| compound | space group | method | gallium 4s occupation number per atom | occupied Ga 4s band center relative to the Fermi level [eV] | gallium 4p occupation number per atom | occupied Ga 4p band center relative to the Fermi level [eV] | aluminum 3p occupation number per atom | occupied Al 3p band center relative to the Fermi level [eV] |
|---|---|---|---|---|---|---|---|---|
| ordered Ga$_{0.5}$Al$_{0.5}$O | R$\bar{3}$m, #166 | r2SCAN | 0.8 | -7.18 | 1.6 | -4.35 | 0.6 | -6.58 |